Crystal, Symmetry, System, Theory, Remark, Result
β-gallium oxide, "C2/m, #12", "Os_Ga, charge +2, spin 3/2, on the Ga site with 6 O at a mean 2.00 Å, about Cs symmetry, nucleus: Ga with 6 O at 1.90 to 2.19 Å, 3.14 Å from the atom with the most spin, mean of 2 alike", r2SCAN on HSE06 geometries, -, net spin on the atom (in its Voronoi cell) 0.011 electrons
a-InGaO (In:Ga = 1:5), -, "In atom (neighbours O at 2.07, 2.09, 2.16, 2.26, 2.27 and 2.36 Å; nearest metal Ga at 2.91 Å), sample 3, generated by quenching, no defect introduced", HSE06 ΔSCF on r2SCAN geometries, not checked against measurements; a learned potential made the glass, core-level In 3d binding-energy shift (relative to its element's mean in the defect-free film) -0.13 eV
bare Ni(111), -, "band of the Ni-O stretch of O bonded to Mo and Ni (2 modes per cell) at the reacting site after the step MoO2Cl2 → MoO2Cl* + Cl*, 0.8 nm² cell", r2SCAN+rVV10, such values missed their lab check in r2SCAN+rVV10; the product may have lower forms, harmonic wavenumber of the band's lowest mode 325 cm-1; harmonic wavenumber of the band's highest mode 358 cm-1
gallium antimonide, "F-43m, #216", "Ga knock-on, PKA coordinated by 4 Sb, 144-atom supercell, 0 K, recoil direction [-1 -0.72 0.65], 11° from the direction to a bonded neighbor, impact parameter 0.5 Å with the Sb atom 2.6 Å ahead, single trajectory, PKA energy 15.7 eV", RPBE on r2SCAN geometries, not checked against measurements; the pseudopotentials are a few % off in the closest collision, potential energy over the perfect crystal's (at the trajectory's highest frame) 11.13 eV
Si(111) whose top-layer Si atoms each carry one F, -, "etch step (*Si)SiF3 + Br(g) → *Si• + SiBrF3(g) (Br• breaking the last Si-Si back bond; once the site has reacted with 2 F2), in-plane supercell area: 1.15 nm2", transition-state theory on HSE06-D3(BJ)//r2SCAN+rVV10 with a CCSD(T) cluster correction, this method missed its lab check on barriers; an adsorbed atom starts beneath the surface; its electronic state is in doubt; semilocal DFT tends to lower or remove radicals' barriers, "log10 of the rate constant of crossing the barrier in s⁻¹ (from the adsorbed state, 25 °C) 2.5"
Pca2₁ ZrO2 with 3.12% Y on cation sites and 1.56% Cl on anion sites, -, "at zero stress, single quasirandom Zr31YO63Cl supercell without domain walls, tensor axes: 1 long axis, 3 along P (P = 0 in fluorite)", LDA, not checked against measurements, piezoelectric constant e33 -1.80 C/m²; piezoelectric constant e31 -1.25 C/m²; piezoelectric constant e32 -1.71 C/m²; piezoelectric constant e15 -0.20 C/m²; piezoelectric constant e24 0.72 C/m²
bare Rh(111), -, "C atom (bonded to H and 2 C, and to Rh of the surface; one of 4 alike) of intact adsorbed RuCp2, coverage 1.01 per nm²", r2SCAN+rVV10, "partly dissociated, with a bond stretched by over 18%; at best metastable, as a reacted form is lower", bond length C-H 1.09 Å; shortest bond length C-C 1.47 Å; longest bond length C-C 1.48 Å; bond length C-Rh (to the surface) 2.06 Å; height above the adsorbate-free surface's top heavy atom 2.0 Å
diffusion of the interstitial H in bulk B20 CoSi, -, -, PBEsol, the same calculation in r2SCAN missed its lab check, migration barrier 0.98 eV
MoBr adsorbed on Si-terminated Mo3Si(110) precovered with 17.7 Si per nm², -, 1.35 nm² cell, optB88-vdW//rev-vdW-DF2, the same calculation in rev-vdW-DF2 missed its lab check on clean surfaces; the surface itself rearranges; an adsorbed state may be short-lived; the search may have missed a lower arrangement of the layer, "formation energy (against Mo(s), HBr(g) and H2(g)) -1.32 eV; change in adsorption energy from the clean surface (positive if weaker) -0.34 eV"
diffusion of the O interstitial or interstitialcy along the Σ3 (112)[1-10] symmetric tilt grain boundary in rock-salt TiN, -, -, RPBE, not checked against measurements, segregation energy from the same defect in bulk TiN (negative if bound) -5.16 eV
amorphous In-Ga-Zn-O (In:Ga:Zn = 1:3:6), -, "O atom (bonded to 1 Ga and 3 Zn; 2.76 Å from the defect) at an O vacancy holding two H (charge 0; as two H on metals; the missing O was bonded to 1 Ga and 3 Zn; nearest metals Ga at 1.6 Å, Zn at 2.1 Å, Zn at 2.2 Å, Zn at 2.7 Å and Zn at 3.4 Å)", HSE06 on r2SCAN geometries, such values missed their lab check; a learned potential made the glass, quadrupole coupling C_Q of ¹⁷O 2.71 MHz
the gas-phase dissociation IrCp(CO)(thf)⁻ (in loosely held pieces) → Ir(CO)(thf) + Cp⁻, -, thf: tetrahydrofuran, ωB97M-V//ωB97X-D3(BJ), not checked against measurements, dissociation energy at 0 K 1.88 eV
"wurtzite Al0.67Sc0.33N(0001) grown on W(110) and capped with Al(111), under short-circuit conditions", -, "8 cation planes thick, ordered alloy with zigzag chains of the rarer cation, bcc W and fcc Al strained to fit the film, abrupt single-domain model, at the top electrode", TASK on r2SCAN+rVV10 geometries, the same calculation in r2SCAN+rVV10 missed its lab check; an electrode reconstructed; includes any change in the interface's bonding, change in the electron barrier on polarization switching (pointing away from the electrode minus toward it) -0.20 eV
amorphous In-Ga-Zn-O (In:Ga:Zn = 10:1:1), -, "In atom (with a share of the trapped electrons; neighbours O at 2.06, 2.16, 2.18 and 2.43 Å; nearest metal In at 2.85 Å; 2.09 Å from the defect) at an O vacancy holding one H (charge -1; as H on metal; the missing O was bonded to 3 In and 1 Zn; nearest metals In at 2.1 Å, In at 2.1 Å, Zn at 2.2 Å, In at 2.6 Å and Zn at 3.7 Å)", HSE06 on r2SCAN geometries, "such values missed their lab check, which had only other elements; a learned potential made the glass; it may ionize in a larger cell; metals trap two of the electrons, and in HSE06 such forms are almost never as stable as charge +1", quadrupole coupling C_Q of ¹¹⁵In -233 MHz; field-gradient asymmetry η 0.56
α-Al2O3(0001) slab with a fluorinated surface holding 10.2 F per nm², -, "ligand transfer F* + Zn(C2H5)2 → C2H5* + ZnF(C2H5), which hands C2H5 to a top Al atom (originally bonded to 2 O and 2 F), in-plane supercell area: 1.37 nm2", r2SCAN+rVV10, the starting site has a lower form, zero-point correction to the activation barrier (from the adsorbed state) -0.02 eV; zero-point correction to the transition-state energy (relative to the separated reactants) 0.03 eV; zero-point correction to the adsorption energy before reaction 0.04 eV; zero-point correction to the reaction energy (from the separated reactants to the separated products) 0.01 eV
substitutional aluminum at the Hf site in the 180° polarization domain wall lying on (010) in Pca2_1 HfO2, -, "tetragonal-preserving, in-register wall, -1% biaxial strain normal to the polar direction, q=-1, defect at (0, 0, 0) in non-polar parent coordinates, wall area per defect 53 Å²", r2SCAN+rVV10, "not checked against measurements; the wall slides freely from some places; the wall is held partway through a step, so it depends on the defects' spacing; uncorrected for its images' field, which can attract the wall", binding energy to the wall (positive if they attract) 0.239 eV